With DFT-HSE06, we obtain for WTe3O12 (space group #148) (temperature: 300) a lattice thermal conductivity along the most conductive direction at 300 K from the Boltzmann transport equation with HSE06 of 37.02 W/mK, a mean phonon thermal conductivity κph at 300 K for isotopically pure material (Boltzmann transport, HSE06) of 29.27 W/mK, a fractional four-phonon scattering rate Γ4/Γ_tot of heat-carrying phonons at 300 K from the HSE06 Boltzmann transport equation (BTE) of 3.0 %, a phonon mean free path at 50% cumulative lattice thermal conductivity at 300 K (BTE, HSE06) of 70.1 nm, a lattice thermal conductivity κa at 300 K (Boltzmann transport, HSE06 hybrid functional) of 24.74 W/mK and a HSE06 phonon thermal conductivity in the b direction at 300 K from Boltzmann transport theory of 24.74 W/mK.